Simulation summary

Crystal  Space group  System  Theory  Remark  ¹³⁹La isotropic hyperfine coupling constant [MHz]  b(¹³⁹La) (A∥ = a_iso + 2b) [MHz]
A-La2O3  -  complex of Zr at the La position and N at the O position, charge +3, spin 1/2, on the O site with 4 La at a mean 2.39 Å, about C1 symmetry, nucleus: La with 7 O at 2.32 to 2.75 Å and 1 N at 3.26 Å, 3.26 Å from the atom with the most spin  PBEsol on HSE06 geometries  the isotropic part lacks core polarization  17.6  7.68
alpha-Al2O3  R-3c  Ga on Al's site next to La on Al's site, charge -1, spin 1/2, about C1 symmetry, nucleus: La with 10 O at 2.13 to 3.04 Å, part of the defect, 3.31 Å from the atom with the most spin  PBEsol on HSE06 geometries  this charge is never the stable one; the isotropic part lacks core polarization  24.8  0.77
ZrHfO4  Pc  complex of the O vacancy and La at the Hf position, polar orthorhombic phase, Hf and Zr in alternate (001) planes, charge 0, spin 1/2, on the O site with 2 Hf and 1 Zr at a mean 2.11 Å, about C1 symmetry, nucleus: La with 7 O at 2.30 to 2.82 Å, part of the defect, 3.7 Å from the atom with the most spin  r2SCAN on HSE06 geometries  the isotropic part lacks core polarization  382  41.9